Computed values

[vdW-DF-cx] Sr₂Ag₆Sn, slab model of the (10-10) surface, about 10 Å thick, orientation given in the ordered crystal's axes, with gold in place of the outermost silver: work function = 2.68 eV
[PBEsol] KIrS2 [R-3m], (11-20) surface, 5.6 Å film: work function = 3.51 eV
[HSE06] SrAuAg₂ (11-20) surface [R3m], film thickness 4.7 Å: work function = 3.87 eV
[vdW-DF2] W4Mo4Cr [Fmmm], (110) surface, 8.0 Å film: work function = 4.41 eV
[r2SCAN] Y₂Co₃Ge (10-10) surface [P6₃/mmc], film thickness 13.4 Å: work function = 2.98 eV
[PBEsol] CrRu2 [Pnma], (010) surface, 6.0 Å film: work function = 4.88 eV
[HSE06] AlB2-type tantalum diboride (10-11) surface [P6/mmm], film thickness 12.4 Å: work function = 4.38 eV; vs expt.: TaB2 (P6/mmm): work function = 4.09 eV (298 K)
[HSE06] Pt₇Cu₅ (010) surface [C2/m], film thickness 8.1 Å: work function = 4.92 eV
[HSE06] CrRh₂Te₄ (110) surface [C2/m], film thickness 11.3 Å (remark: doubtful): work function = 4.99 eV
[BEEF-vdW] CaSc₄Ni₅ (110) surface [P4/mmm], film thickness 9.0 Å: work function = 3.44 eV
[r2SCAN] TaNb₂Si₂ (100) surface [P4/mbm], film thickness 10.0 Å: work function = 4.30 eV
[r2SCAN] ordered Ba₀.₈Sr₀.₂Zn (101) surface [P4/mmm], film thickness 11.6 Å: work function = 2.81 eV
[HSE06] Sr₂PdNiAs₄ (110) surface [Amm2], film thickness 7.8 Å: work function = 3.71 eV
[HSE06] UAsS (100) surface [P4/nmm], film thickness 3.8 Å (remark: doubtful): work function = 5.39 eV
[HSE06] Ni₃Si₄ (11-20) surface [R-3m], film thickness 9.0 Å: work function = 4.92 eV
[HSE06] Au₅Cu₄Ge (101) surface [P4/mmm], film thickness 12.2 Å: work function = 4.54 eV